[HSE06@PBE] B6N5P (Cm, monoclinic), +2.4% biaxial strain in the (001) plane: theoretical band-gap energy = 2.9 eV
[SevenNet-l3i5 (machine-learned potential)] HfZrTiN3 (Imm2) (remark: without LO-TO splitting): maximum zone-center phonon frequency (no LO-TO splitting) = 515 cm-1
[DFT (r2SCAN)] SnGe2Se3 (P-3m1, trigonal): V/N = 24 Å³ per atom
[PBE+D3] InGaO3 (R3c, rhombohedral), +4.5% uniaxial strain along [0001] (remark: doubtful): hole effective mass (harmonic mean over directions) = 1.396 mₑ
[DFT (r2SCAN)] HfTe5, 2D sheet, -1.5% biaxial strain in its plane: work function = 4.4 eV
[hybrid DFT (HSE06)] ordered In0.25Ga0.25Al0.5N (P-42m, tetragonal): theoretical band-gap energy = 3.2 eV
[DFT (r2SCAN)] GeSe (P63mc), at 2 GPa: unit cell dimension a = 4.692 Å, c lattice constant = 5.690 Å, D_calc = 4.641 g/cm3, average nearest-neighbor distance ⟨d_NN⟩ = 2.558 Å; vs expt.: GeSe (orthorhombic, Pnma) at ambient pressure: density 5.529 g/cm³
[DFT (PBE)] Hf2Ni2Sn (P42/mnm): V/N = 17 Å³ per atom
[PBE+D4] AlB3N4 (Imm2, orthorhombic), at 2 GPa: V/N = 10 Å³ per atom
[PET-MAD-S 1.6 (machine-learned potential)] Ta2W3CN4 (Cm): lowest zone-center optical phonon frequency (negative if imaginary) = 104.2 cm-1
[PBE+D3] Be3La2P4 (P-6m2, hexagonal), -0.75% biaxial strain in the (0001) plane (remark: doubtful): lowest zone-center optical phonon frequency (negative if imaginary) = -39.35 cm-1
[PET-OMAD-S (machine-learned potential)] Pt2InAs (Pmn2_1, orthorhombic): V/N = 18 Å³ per atom
[GFN1-xTB (tight binding)] HfSi3C4 (P3m1), at 10 GPa: V/N = 12 Å³ per atom
[WC] tetragonal WO3 (P4/nmm, tetragonal), -0.8% biaxial strain in the (001) plane: lowest zone-center optical phonon frequency (negative if imaginary) = -110.1 cm-1
[GW (G0W0 from PBE)] ordered LiTa0.5Nb0.5O3 (I4mm, tetragonal), +0.75% biaxial strain in the (001) plane: theoretical smallest direct gap = 3.466 eV
[DFT (r2SCAN)] Mo2SSe3 (P3m1): hole effective mass (harmonic mean over directions) = 1.061 mₑ